DFT results

We ran DFT-r2SCAN on Ga₄AlSb₅ (space group Cm, monoclinic) (+1.5% uniaxial strain along [0001], other dimensions held) and found that its average nearest-neighbor distance is 2.670 angstrom, its shortest bond length from Ga to its first coordination sphere is 2.668 angstrom and its maximum distance from Ga to its first-shell neighbors is 2.686 angstrom. When Ir₃Ni₄ (space group C2/m, monoclinic) is calculated with PET-OMat-S (machine-learned potential), the formation energy from the elements is 0.00 eV atom⁻¹.